DFT results

Calculations on orthorhombic CGa<sub>2</sub>V<sub>6</sub> [Immm] with hybrid DFT (HSE06) yield a N(E) within ~0.2 eV of E<sub>F</sub> of 0.300 states/eV per atom.
With DFT (LDA), we obtain for rhombohedral CGe<sub>3</sub> [R-3m] (+2.4% biaxial strain in the (0001) plane) a N(E) within ~0.2 eV of E<sub>F</sub> of 0.059 states/eV per atom, a total energy per atom referenced to zero strain of 12.01 meV per atom and a direction-averaged in-plane stress σ<sub>ip</sub> (positive for tension) of 4.923 GPa.
Calculations on rhombohedral La<sub>4</sub>Sc [R-3m] (at 1.5 GPa) with HSE03 yield a N(E) within ~0.2 eV of E<sub>F</sub> of 1.237 states/eV per atom.
With DFT (PBEsol), we obtain for cubic Cu<sub>3</sub>In [Pm-3m] a N(E) within ~0.2 eV of E<sub>F</sub> of 0.291 states/eV per atom, a Fermi-surface average of v<sub>F</sub> of 11.33 10⁵ m/s, an isotropic shear modulus μ (Hill approximation) of 42.16 GPa, a Hill-averaged Young's modulus of 114.3 GPa, a C<sub>11</sub> of 157.8 GPa and a C<sub>12</sub> of 118.5 GPa.
Calculations on tetragonal tetrapalladium sulfide (Pd<sub>4</sub>S) [P-42<sub>1</sub>c] (+2% uniaxial strain along [110]) with hybrid DFT (HSE06) yield a N(E) within ~0.2 eV of E<sub>F</sub> of 0.370 states/eV per atom, a total energy per atom referenced to zero strain of 2.145 meV per atom and a longitudinal stress in uniaxial tension (+) or compression (−) of 2.289 GPa.
Calculations on Se [C2/m] (at 4 GPa) with r2SCAN+D3(BJ) yield a N(E) within ~0.2 eV of E<sub>F</sub> of 0.304 states/eV per atom.
With hybrid DFT (HSE06), we obtain for orthorhombic BNiW [Cmcm] (on the lattice of TaNiB) a N(E) within ~0.2 eV of E<sub>F</sub> of 0.369 states/eV per atom.
Calculations on Ca2Mg2Au4AlGa [C222] (-4.5% biaxial strain in the (010) plane) with rev-vdW-DF2 (remark: doubtful) yield a N(E) within ~0.2 eV of E<sub>F</sub> of 0.427 states/eV per atom.